Calculations on C:H glass (25 at.% H, ρ = 1.807 g/cm³) with r²SCAN+rVV10 (remark: a learned potential made the glass; this method failed its lab check; its conductivities tend to be low) yield a harmonic (Allen-Feldman) thermal conductivity at 100 K of 0.359 W m⁻¹ K⁻¹, a harmonic (Allen-Feldman) thermal conductivity at 150 K of 0.591 W m⁻¹ K⁻¹, a harmonic (Allen-Feldman) thermal conductivity at 200 K of 0.806 W m⁻¹ K⁻¹, a harmonic (Allen-Feldman) thermal conductivity at 250 K of 0.995 W m⁻¹ K⁻¹, a harmonic (Allen-Feldman) thermal conductivity at 400 K of 1.40 W m⁻¹ K⁻¹ and a harmonic (Allen-Feldman) thermal conductivity at 500 K of 1.56 W m⁻¹ K⁻¹.